crystal; system; functional; remark; smallest-magnitude principal value of the ²⁷Al hyperfine tensor [MHz]; ²⁷Al principal hyperfine constant A_ii (middle in magnitude) [MHz]; principal ²⁷Al hyperfine coupling of largest magnitude [MHz]
wurtzite aluminum nitride; Si_{Al}-V_{N} pair, charge -3, spin 1/2, about Cs symmetry, nucleus: Al with 3 N at 1.91 to 1.93 Å and 1 Si at 2.33 Å, 2.33 Å from the atom with the most spin, mean of 2 alike; HSE06; the isotropic part lacks core polarization; 80.4; 82.9; 108
alpha-aluminum oxide; C_{O}-Ga_{Al} pair, charge 0, spin 1, about C1 symmetry, nucleus: Al with 5 O at 1.82 to 2.05 Å and 1 C at 2.13 Å, 2.13 Å from the atom with the most spin; HSE06; the isotropic part lacks core polarization; 25.4; 25.5; 44.6